Relaxed structures from a DFT study of O on As's site at the Al core of the 30° Shockley partial in AlAs (F-43m)

They can include metastable forms and reference structures, such as a clean host or a free molecule. Learned potentials proposed many of the starting structures, and made any amorphous part.

The defect in the perfect supercell (Al288As287O, net moment 1 μB), relaxed in r2SCAN:
576
Lattice="20.8685 -19.675 0 20.8685 19.675 0 0 0 16.0646" pbc="T T T"
As 20.876 -17.214 0
Al 23.194 -16.397 0.001
As 16.227 -13.948 0
As 23.187 -13.938 0
Al 18.546 -13.123 0.001
Al 25.505 -13.12 0.001
As 11.593 -10.67 0
As 18.543 -10.662 0.001
As 25.496 -10.663 0.001
Al 13.91 -9.845 0.001
Al 20.861 -9.84 0.001
Al 27.814 -9.846 0.002
As 13.91 -7.383 0.001
As 20.858 -7.38 0.002
As 27.792 -7.392 0.004
Al 9.276 -6.565 0.001
Al 16.227 -6.559 0.001
Al 23.176 -6.561 0.003
As 9.278 -4.104 0.001
As 16.23 -4.098 0.001
As 23.179 -4.101 0.004
Al 4.646 -3.284 0.001
Al 11.596 -3.28 0.001
Al 18.548 -3.275 0.002
Al 25.497 -3.285 0.006
As 4.646 -0.823 0.001
As 11.597 -0.818 0
As 18.548 -0.813 0.001
As 25.506 -0.826 0.001
As 39.438 -0.814 0.002
Al 0.017 0.003 0.002
Al 6.964 0 0.001
Al 13.914 0.007 0.001
Al 20.869 0.002 0.002
As 27.828 2.445 0
As 6.963 2.461 0.001
As 13.913 2.469 0
As 20.868 2.462 0.001
Al 9.28 3.287 0
Al 16.228 3.298 0
Al 23.189 3.277 0.001
Al 30.152 3.25 0
As 9.279 5.749 0
As 23.187 5.736 0.001
As 30.148 5.713 0.001
Al 32.463 6.543 0
Al 11.596 6.579 -0.002
Al 18.548 6.57 -0.001
Al 25.508 6.55 0.001
As 18.545 9.029 -0.001
As 25.506 9.01 0.001
Al 20.867 9.84 0
Al 27.828 9.824 0.001
As 20.867 12.299 -0.001
As 27.826 12.286 0.001
Al 23.188 13.114 0.001
As 23.196 15.574 0.003
Al 18.581 16.406 0
As 33.602 -4.099 1.849
Al 31.343 -0.1 1.949
Al 19.711 -16.399 2.007
As 19.708 -13.94 2.008
As 26.666 -13.938 2.009
Al 15.069 -13.127 2.007
Al 22.026 -13.119 2.008
As 15.068 -10.666 2.008
As 22.022 -10.659 2.009
As 28.979 -10.658 2.009
Al 17.385 -9.841 2.009
Al 24.34 -9.841 2.01
Al 31.294 -9.828 2.009
As 10.434 -7.388 2.009
As 17.385 -7.38 2.01
As 24.335 -7.381 2.011
As 31.295 -7.373 2
Al 12.751 -6.562 2.009
Al 19.702 -6.557 2.011
Al 26.652 -6.564 2.014
Al 33.618 -6.544 1.995
As 5.802 -4.107 2.01
As 12.755 -4.101 2.008
As 19.706 -4.096 2.012
As 26.679 -4.105 2.002
Al 8.12 -3.283 2.009
Al 15.072 -3.276 2.009
Al 22.025 -3.279 2.013
Al 29.006 -3.292 1.996
Al 35.928 -3.287 1.978
As 1.169 -0.822 2.011
As 8.121 -0.822 2.009
As 15.073 -0.815 2.009
As 22.028 -0.819 2.011
As 28.999 -0.839 1.996
As 35.944 -0.828 2
Al 3.487 -0.003 2.01
Al 10.438 0.003 2.008
Al 17.39 0.011 2.01
Al 24.35 -0.004 2.011
Al 38.262 -0.004 2.004
As 31.324 2.382 1.982
As 3.483 2.457 2.009
As 10.438 2.464 2.008
As 17.387 2.473 2.008
As 24.348 2.455 2.01
As 38.261 2.454 2.007
Al 5.801 3.278 2.009
Al 12.754 3.292 2.007
Al 19.709 3.286 2.009
Al 26.67 3.267 2.009
Al 33.625 3.255 2.001
As 19.706 5.746 2.009
As 26.668 5.727 2.009
As 33.621 5.717 2.006
As 12.751 5.754 2.006
Al 28.99 6.537 2.01
Al 8.115 6.559 2.009
Al 15.058 6.606 1.992
Al 22.027 6.558 2.009
As 22.026 9.018 2.009
As 28.987 8.999 2.009
As 15.042 9.081 1.972
Al 24.347 9.831 2.01
Al 31.303 9.826 2.009
Al 17.377 9.856 2.001
As 17.37 12.313 1.993
As 24.346 12.291 2.009
Al 19.699 13.121 2.002
Al 26.668 13.107 2.01
As 19.72 15.578 2.014
Al 22.039 16.393 2.013
Al 32.475 -3.299 3.945
As 20.87 -17.219 4.016
Al 23.189 -16.399 4.016
As 16.231 -13.942 4.016
As 23.186 -13.94 4.016
Al 18.549 -13.12 4.016
Al 25.504 -13.12 4.017
As 11.593 -10.673 4.016
As 18.546 -10.66 4.017
As 25.501 -10.66 4.017
Al 13.91 -9.845 4.016
Al 20.864 -9.838 4.017
Al 27.819 -9.841 4.017
As 13.91 -7.384 4.017
As 20.863 -7.377 4.018
As 27.819 -7.383 4.017
Al 9.275 -6.567 4.017
Al 16.227 -6.558 4.017
Al 23.181 -6.559 4.019
Al 30.14 -6.568 4.012
As 9.279 -4.106 4.016
As 16.23 -4.097 4.018
As 23.195 -4.099 4.016
As 30.155 -4.111 4.007
As 37.08 -4.095 4.003
Al 4.643 -3.286 4.019
Al 11.596 -3.28 4.016
Al 18.548 -3.272 4.02
Al 25.52 -3.286 4.015
As 4.644 -0.825 4.018
As 11.597 -0.819 4.016
As 18.549 -0.81 4.019
As 25.518 -0.827 4.014
As 32.477 -0.845 4.001
As 39.419 -0.821 4.014
Al 0.003 -0.004 4.016
Al 6.961 -0.003 4.017
Al 13.913 0.008 4.016
Al 20.87 0.004 4.019
Al 27.843 -0.017 4.011
Al 34.791 -0.011 4.01
As 27.836 2.441 4.013
As 34.786 2.448 4.013
As 6.959 2.457 4.017
As 13.912 2.469 4.015
As 20.868 2.464 4.019
Al 30.166 3.228 3.999
Al 9.277 3.28 4.017
Al 16.225 3.304 4.012
Al 23.19 3.276 4.019
Al 37.102 3.273 4.015
As 9.274 5.739 4.017
As 23.187 5.736 4.018
As 30.154 5.696 4.009
As 16.217 5.769 4.005
Al 25.509 6.548 4.018
Al 32.465 6.54 4.014
Al 11.59 6.566 4.016
Al 18.543 6.571 4.014
As 11.587 9.024 4.015
As 18.537 9.03 4.011
As 25.506 9.008 4.018
Al 20.861 9.84 4.014
Al 27.828 9.82 4.019
Al 13.902 9.855 4.011
As 13.899 12.312 4.011
As 20.859 12.299 4.013
As 27.826 12.282 4.018
Al 16.221 13.123 4.011
Al 23.183 13.112 4.016
As 23.192 15.571 4.021
Al 18.539 16.395 4.01
Al 19.711 -16.399 6.024
As 19.708 -13.939 6.024
As 26.664 -13.939 6.025
Al 15.072 -13.124 6.024
Al 22.027 -13.119 6.025
As 15.07 -10.663 6.025
As 22.024 -10.659 6.025
As 28.98 -10.659 6.025
Al 17.387 -9.839 6.025
Al 24.342 -9.839 6.025
Al 31.297 -9.836 6.025
As 10.434 -7.39 6.024
As 17.386 -7.378 6.025
As 24.343 -7.379 6.025
As 31.297 -7.379 6.025
Al 12.751 -6.563 6.025
Al 19.704 -6.555 6.025
Al 26.664 -6.563 6.026
Al 33.613 -6.549 6.025
As 5.804 -4.108 6.024
As 12.754 -4.101 6.025
As 19.712 -4.094 6.025
As 26.68 -4.104 6.026
As 33.608 -4.094 6.025
Al 8.121 -3.285 6.024
Al 15.071 -3.275 6.025
Al 22.035 -3.278 6.025
Al 29.005 -3.291 6.026
Al 35.931 -3.285 6.022
As 1.161 -0.823 6.024
As 8.121 -0.824 6.024
As 15.072 -0.813 6.025
As 22.035 -0.818 6.025
As 28.997 -0.834 6.026
As 35.943 -0.826 6.024
Al 3.481 -0.005 6.024
Al 10.438 0 6.025
Al 17.387 0.017 6.025
Al 24.359 -0.007 6.026
Al 31.32 -0.033 6.025
Al 38.261 -0.004 6.023
As 31.317 2.427 6.025
As 3.48 2.455 6.024
As 10.436 2.46 6.025
As 17.382 2.481 6.025
As 24.355 2.453 6.025
As 38.261 2.455 6.024
Al 5.798 3.276 6.024
Al 12.752 3.287 6.025
Al 19.706 3.289 6.025
Al 26.678 3.263 6.025
Al 33.629 3.263 6.024
As 12.75 5.747 6.025
As 19.701 5.749 6.024
As 26.672 5.722 6.025
As 33.624 5.724 6.024
Al 28.998 6.521 6.025
Al 8.113 6.557 6.025
Al 15.065 6.577 6.025
Al 22.024 6.559 6.025
As 15.06 9.036 6.025
As 22.02 9.019 6.024
As 28.99 8.987 6.024
Al 17.382 9.847 6.024
Al 24.344 9.831 6.024
Al 31.304 9.823 6.025
As 17.38 12.305 6.023
As 24.343 12.29 6.024
Al 19.701 13.118 6.023
Al 26.665 13.106 6.024
As 19.697 15.577 6.022
Al 22.022 16.392 6.024
As 20.87 -17.219 8.032
Al 23.189 -16.399 8.033
As 16.231 -13.942 8.033
As 23.186 -13.939 8.033
Al 18.549 -13.12 8.033
Al 25.505 -13.12 8.033
As 11.593 -10.673 8.033
As 18.546 -10.659 8.033
As 25.501 -10.66 8.033
Al 13.91 -9.845 8.033
Al 20.864 -9.838 8.032
Al 27.819 -9.841 8.033
As 13.91 -7.384 8.033
As 20.863 -7.377 8.032
As 27.82 -7.383 8.034
Al 9.275 -6.567 8.032
Al 16.227 -6.558 8.033
Al 23.181 -6.559 8.031
Al 30.141 -6.568 8.039
As 9.279 -4.106 8.033
As 16.23 -4.097 8.032
As 23.196 -4.099 8.034
As 30.156 -4.11 8.044
As 37.081 -4.095 8.04
Al 4.643 -3.285 8.029
Al 11.596 -3.28 8.033
Al 18.548 -3.272 8.031
Al 25.521 -3.286 8.038
As 4.644 -0.825 8.03
As 11.597 -0.819 8.033
As 18.549 -0.81 8.031
As 25.519 -0.827 8.037
As 32.478 -0.846 8.049
As 39.42 -0.822 8.032
Al 0.003 -0.004 8.033
Al 6.962 -0.003 8.032
Al 13.914 0.008 8.034
Al 20.87 0.004 8.031
Al 27.843 -0.017 8.04
Al 34.791 -0.011 8.038
As 27.836 2.441 8.037
As 34.786 2.448 8.035
As 6.96 2.457 8.032
As 13.912 2.469 8.034
As 20.868 2.464 8.031
Al 9.277 3.28 8.033
Al 16.225 3.304 8.038
Al 23.19 3.276 8.031
Al 37.102 3.273 8.033
As 9.274 5.739 8.033
As 23.187 5.736 8.031
As 30.154 5.696 8.04
As 16.217 5.769 8.045
Al 25.509 6.548 8.031
Al 32.465 6.54 8.035
Al 11.59 6.566 8.033
Al 18.543 6.571 8.035
As 11.587 9.024 8.035
As 18.537 9.03 8.037
As 25.506 9.008 8.031
Al 20.861 9.84 8.034
Al 27.828 9.82 8.03
Al 13.902 9.855 8.039
As 13.9 12.313 8.04
As 20.859 12.299 8.034
As 27.827 12.282 8.03
Al 16.221 13.123 8.035
Al 23.183 13.112 8.033
As 23.193 15.571 8.026
Al 18.54 16.395 8.035
Al 32.476 -3.299 8.106
Al 30.166 3.228 8.05
Al 19.712 -16.399 10.041
As 19.708 -13.939 10.041
As 26.666 -13.938 10.041
Al 15.069 -13.127 10.041
Al 22.026 -13.119 10.041
As 15.068 -10.666 10.041
As 22.022 -10.659 10.04
As 28.979 -10.658 10.042
Al 17.385 -9.841 10.04
Al 24.341 -9.84 10.04
Al 31.294 -9.828 10.041
As 10.434 -7.388 10.04
As 17.385 -7.38 10.04
As 24.336 -7.381 10.039
Al 12.751 -6.562 10.041
Al 19.702 -6.557 10.039
Al 26.653 -6.563 10.037
As 5.803 -4.107 10.038
As 12.755 -4.101 10.041
As 19.706 -4.096 10.039
Al 8.12 -3.283 10.04
Al 15.072 -3.276 10.041
Al 22.026 -3.279 10.037
As 1.17 -0.821 10.037
As 8.121 -0.822 10.04
As 15.073 -0.815 10.041
As 22.029 -0.819 10.039
As 35.945 -0.828 10.047
Al 3.487 -0.003 10.039
Al 10.438 0.003 10.041
Al 17.39 0.011 10.041
Al 24.35 -0.004 10.04
Al 38.263 -0.004 10.042
As 3.483 2.457 10.04
As 10.438 2.464 10.041
As 17.387 2.473 10.042
As 24.349 2.455 10.04
As 38.262 2.455 10.041
Al 5.801 3.278 10.04
Al 12.754 3.292 10.043
Al 19.709 3.286 10.04
Al 26.67 3.267 10.042
Al 33.625 3.255 10.047
As 19.706 5.746 10.041
As 26.668 5.727 10.04
As 33.622 5.718 10.043
As 12.751 5.754 10.044
Al 28.99 6.537 10.04
Al 8.115 6.559 10.041
Al 22.027 6.558 10.04
As 22.026 9.018 10.04
As 28.987 8.999 10.04
Al 24.347 9.831 10.039
Al 31.303 9.826 10.04
Al 17.377 9.855 10.047
As 24.347 12.291 10.039
Al 19.699 13.12 10.044
Al 26.668 13.107 10.039
As 19.723 15.578 10.031
Al 22.04 16.394 10.034
As 31.296 -7.373 10.051
Al 33.619 -6.544 10.056
As 26.682 -4.105 10.05
Al 29.01 -3.292 10.057
Al 35.931 -3.287 10.065
As 28.999 -0.839 10.056
Al 31.344 -0.1 10.101
As 31.325 2.382 10.068
Al 15.058 6.607 10.057
As 15.042 9.081 10.078
As 17.371 12.312 10.053
As 33.605 -4.099 10.203
As 20.877 -17.213 12.048
Al 23.194 -16.396 12.048
As 16.228 -13.948 12.049
As 23.187 -13.938 12.049
Al 18.546 -13.122 12.048
Al 25.505 -13.12 12.049
As 11.593 -10.67 12.049
As 18.543 -10.662 12.048
As 25.497 -10.663 12.049
Al 13.91 -9.845 12.049
Al 20.861 -9.84 12.048
Al 27.814 -9.845 12.049
As 13.91 -7.383 12.049
As 20.858 -7.38 12.048
As 27.794 -7.391 12.047
Al 9.276 -6.565 12.048
Al 16.227 -6.559 12.049
Al 23.176 -6.561 12.047
As 9.278 -4.104 12.048
As 16.23 -4.098 12.049
As 23.179 -4.101 12.046
As 37.144 -4.081 12.041
Al 4.646 -3.284 12.047
Al 11.596 -3.28 12.049
Al 18.548 -3.275 12.048
Al 25.497 -3.284 12.044
As 4.646 -0.823 12.047
As 11.597 -0.818 12.049
As 18.548 -0.813 12.049
As 25.506 -0.825 12.049
As 39.44 -0.812 12.043
Al 0.018 0.003 12.046
Al 6.964 0 12.048
Al 13.914 0.007 12.049
Al 20.869 0.002 12.048
As 6.963 2.461 12.048
As 13.913 2.469 12.049
As 20.868 2.462 12.048
Al 30.152 3.25 12.05
Al 9.28 3.287 12.049
Al 16.228 3.298 12.05
Al 23.189 3.277 12.048
Al 37.098 3.265 12.049
As 9.279 5.749 12.05
As 23.187 5.736 12.048
As 30.148 5.713 12.048
Al 32.463 6.543 12.049
Al 18.548 6.569 12.05
Al 25.508 6.55 12.048
As 18.545 9.029 12.049
As 25.507 9.01 12.048
Al 20.867 9.84 12.048
Al 27.828 9.824 12.048
As 20.867 12.299 12.048
As 27.826 12.286 12.048
Al 23.189 13.114 12.047
As 23.196 15.574 12.045
Al 18.587 16.408 12.044
Al 30.102 -6.571 12.053
As 30.153 -4.121 12.08
As 32.508 -0.983 12.136
Al 27.828 -0.015 12.056
Al 34.785 -0.032 12.065
As 27.828 2.445 12.05
As 34.78 2.431 12.053
As 16.224 5.762 12.052
Al 11.596 6.579 12.051
As 11.59 9.043 12.052
Al 13.877 9.945 12.094
As 13.843 12.446 12.143
Al 16.21 13.145 12.062
Al 32.515 -3.49 12.409
Al 36.017 -3.244 14.046
Al 19.72 -16.39 14.056
As 19.71 -13.933 14.057
As 26.67 -13.932 14.057
Al 15.07 -13.126 14.057
Al 22.028 -13.117 14.057
As 15.068 -10.665 14.057
As 22.02 -10.658 14.057
As 28.986 -10.643 14.057
Al 17.385 -9.841 14.057
Al 24.338 -9.842 14.057
Al 31.305 -9.812 14.057
As 10.434 -7.387 14.057
As 17.385 -7.381 14.057
As 24.328 -7.384 14.057
As 31.28 -7.349 14.058
Al 12.752 -6.562 14.057
Al 19.702 -6.558 14.057
Al 26.644 -6.568 14.058
Al 33.447 -6.181 14.061
O 32.945 -4.345 14.065
As 5.803 -4.105 14.056
As 12.754 -4.101 14.057
As 19.705 -4.097 14.057
As 26.637 -4.11 14.057
Al 8.121 -3.282 14.057
Al 15.072 -3.276 14.057
Al 22.025 -3.279 14.057
Al 28.95 -3.305 14.057
As 1.172 -0.819 14.056
As 8.122 -0.821 14.057
As 15.073 -0.815 14.057
As 22.026 -0.82 14.057
As 28.988 -0.841 14.058
As 35.989 -0.8 14.055
Al 3.49 0 14.056
Al 10.439 0.003 14.057
Al 17.39 0.01 14.057
Al 24.346 -0.004 14.058
Al 31.318 -0.031 14.058
Al 38.299 0.013 14.055
As 31.31 2.429 14.057
As 3.486 2.46 14.057
As 10.438 2.465 14.057
As 17.388 2.472 14.057
As 24.347 2.455 14.057
As 38.273 2.468 14.056
Al 5.804 3.282 14.057
Al 12.755 3.291 14.057
Al 19.709 3.285 14.057
Al 26.668 3.269 14.057
Al 33.623 3.261 14.057
As 19.707 5.745 14.057
As 26.667 5.728 14.057
As 33.622 5.722 14.057
As 12.752 5.754 14.057
Al 28.989 6.538 14.057
Al 8.12 6.57 14.057
Al 15.063 6.592 14.057
Al 22.029 6.558 14.057
As 22.027 9.018 14.056
As 28.986 9.001 14.057
As 15.061 9.06 14.057
Al 24.348 9.832 14.057
Al 31.303 9.827 14.057
Al 17.388 9.856 14.056
As 17.385 12.313 14.056
As 24.347 12.293 14.056
Al 19.709 13.121 14.056
Al 26.668 13.109 14.056
As 19.729 15.58 14.056
Al 22.045 16.396 14.056
Al 32.503 -3.493 15.714
As 30.143 -4.123 16.038
As 32.507 -0.985 15.98
Al 34.784 -0.034 16.047
Al 13.878 9.943 16.02
As 13.843 12.444 15.974
Al 16.208 13.146 16.049
Al 30.1 -6.573 16.062
As 37.135 -4.08 16.061
Al 27.828 -0.015 16.06
As 34.78 2.43 16.06
Al 37.098 3.265 16.063
As 16.224 5.762 16.062
As 11.589 9.043 16.062
